formula	symmetry	case	expt.	functional	result
wurtzite Si0.5Ge0.5	-	+1.5% isotropic strain within the (0001) plane	-	DFT (r2SCAN)	V/N 22.0 Å3/atom
SnF2Br2	Cmmm	+2.4% biaxial strain in the (010) plane, other dimensions held	-	DFT (LDA)	calculated minimum direct band gap 1.145 eV
orthorhombic Al3CuNiRh	Cmcm, orthorhombic	-	-	DFT (PBEsol)	V/N 12.9 Å3/atom
tetragonal ordered Sc0.5Al0.5N	P4/mmm, tetragonal	+0.8% isotropic strain within the (110) plane	-	DFT (r2SCAN)	hole effective mass mh* harmonically averaged over directions 0.326 m_0; strain energy per atom 1.678 meV per atom; average in-plane stress (tensile positive) 3.573 GPa
Hg4ZnSeTe4	I-4	-	-	SevenNet-l3i5 (machine-learned potential)	V/N 34.1 Å3/atom
rhombohedral BTO	-	-	BaTiO3 (tetragonal, P4mm): band gap = 3.26 eV (298 K)	PBE0	calculated bandgap energy 4.75 eV
SnGeO4	Cmmm	+0.5% uniaxial strain along [100]	-	HSE06@PBE	calculated minimum direct band gap 2.310 eV
orthorhombic NiPdSi2	Pmc21, orthorhombic	-	-	DFT (PBE)	density of electronic states g(E) within roughly 0.2 eV on either side of the Fermi level 0.277 states/eV per atom
tetragonal CNi2P2Y	I4/mmm, tetragonal	-	-	PET-OMat-S (machine-learned potential)	Hill shear modulus 56.45 GPa; Hill-averaged Young's modulus 151.6 GPa; elastic constant C11 219.9 GPa; elastic constant C12 124.6 GPa; elastic constant C13 107.7 GPa; elastic constant C33 348.9 GPa
orthorhombic Cl5CsPbSn	Fmmm, orthorhombic	-	-	MACE-MPA-0 (machine-learned potential)	bulk modulus B 10 GPa
La2YLuO6	Pm	-	-	DFT (PBE)	ρ 7.060 g/cm3; average nearest-neighbor distance 2.276 angstrom; a 5.960 angstrom; b lattice parameter 3.784 angstrom; β angle of the conventional unit cell 90.74 °
monoclinic CoGeNiSi	Pm, monoclinic	-1% uniaxial deformation along [001]	-	MACE-MPA-0 (machine-learned potential)	strain energy per atom 0.369 meV per atom; uniaxial stress (tension positive) -0.924 GPa